DFT results

crystal  space group  functional  remark  mixing energy relative to ZnGa₂Se₄ and ZnGa₂S₄ in the I-42m structure [meV atom⁻¹]
ZnGa2SeS3  Cm  SCAN+rVV10  doubtful: it includes the strain energy of another functional's geometry  5.073